Computed values

C6H8N2O2 in P21/c, at 3 GPa
functional: rVV10
calculated bandgap energy: 1.92 eV

YAgPo₂ in Fd3̄m
functional: LDA
remark: doubtful: it includes the strain energy of another functional's geometry
E_form: -0.51 eV per atom

CSe2 in P42/mnm, at 1 GPa
functional: HSE06+D3
remark: doubtful
electron band mass: 1.02 m_0

PtZrSi₃ in P2/m
functional: vdW-DF-cx
remark: doubtful: it includes the strain energy of another functional's geometry
E_form: -0.64 eV per atom